DFT results

- HfTaNiSi2 [C2/m], (010) surface, 5.7 Å film: r²SCAN work function φ 4.49 eV
- Hf5Ru4Ni [P4/mmm], (110) surface, 9.0 Å film: LDA work function φ 4.54 eV
- CaRhN [#123], (110) slab, 12.6-Å-thick slab: BLYP (remark: doubtful) work function φ 2.89 eV
- Zr2Ge, (100) film, about 8 Å thick, with Si for the outermost Ge: GAM work function φ 3.37 eV
- UOs2 [#194], (10-10) slab, 9.3-Å-thick slab: optPBE-vdW work function φ 4.11 eV
- Sc2GaSn3, (001) film, about 8 Å thick (on the ordered crystal's own axes): LDA work function φ 4.50 eV
- YTi2Ir2 [I4/mmm], (100) surface, 4.2 Å film: r²SCAN work function φ 3.83 eV
- Ta2NbP3, (10-10) film, about 10 Å thick ({11-20} on the underlying hexagonal axes), with Mo for the outermost Ta: mBEEF work function φ 4.29 eV
- TaMo [#47], (001) slab, 11.4-Å-thick slab: GGA-PBEsol work function φ 4.80 eV
- WSSe, Sb substituting for W (next to 4 S and 2 Se) in a sheet, with 12.5% antimony: GGA-PBEsol work function φ 5.08 eV
- Zr2ZnAl [#139], (100) slab, 4.3-Å-thick slab: TASK work function φ 3.19 eV
- CaMgNi2In4 [#38], (010) slab, 4.2-Å-thick slab: N12 work function φ 3.11 eV
- TiCoAl4 [#38], (010) slab, 3.9-Å-thick slab: HSE06 work function φ 4.36 eV
- CrRu3 [#194], (0001) slab, 4.2-Å-thick slab: WC work function φ 4.81 eV
- tantalum dihydride (TaH2) [#225], (111) slab, 5.2-Å-thick slab: HSE06 work function φ 4.21 eV
- HfZrSn [#62], (010) slab, 9.6-Å-thick slab: HISS+SOC work function φ 4.22 eV
- Ta4VMo [#123], (110) slab, 9.0-Å-thick slab: r²SCAN work function φ 4.77 eV
- Ti4Fe2As3 [#38], (010) slab, 5.5-Å-thick slab: r²SCAN (remark: doubtful) work function φ 3.84 eV
- V3Ir [Fm-3m], (110) surface, 4.2 Å film: HSE06 work function φ 4.73 eV
- La4Ag2O [#139], (100) slab, 12.4-Å-thick slab: r2SCAN+D4 work function φ 2.58 eV
- BaYBi [#139], (001) slab, 9.1-Å-thick slab: MVS work function φ 2.07 eV
- NbWS4 [#8], two-dimensional crystal, 1 monolayer: LDA work function φ 6.22 eV
- Hf2IrPd [#63], (001) slab, 8.6-Å-thick slab: HSE06 work function φ 4.11 eV
- Mg2LaZn2Sn2, (11-20) film, about 9 Å thick (on the ordered crystal's own axes), with Cd for the outermost Mg: HSE06 (remark: doubtful: the cells may differ in a second way, such as a distortion that only some of them made, so their differences needn't come from the stated change) work function φ 4.07 eV
- Zr2TaS6, neutral vacant Zr site in a sheet, supercell size: 27 atoms: r2SCAN+SOC (remark: doubtful) work function φ 6.73 eV
- ScInO [#166], (11-20) slab, 10.3-Å-thick slab: HSE06 work function φ 2.91 eV
- TiNb4 [#12], (110) slab, 13.0-Å-thick slab: optB86b-vdW work function φ 4.21 eV
- Li2OsCl6 [#148], two-dimensional crystal, 2 ML: rVV10 work function φ 6.29 eV
- CaZrP [#129], (001) slab, 7.7-Å-thick slab: HSE06 (remark: doubtful) work function φ 1.94 eV
- LaNiCuSi2 [#119], (100) slab, 4.1-Å-thick slab: r²SCAN work function φ 3.56 eV
- Ti2NbPd8 [#12], (100) slab, 13.2-Å-thick slab: mBEEF work function φ 3.70 eV
- MnFeGe [#62], (100) slab, 12.8-Å-thick slab: GGA-PBEsol work function φ 3.85 eV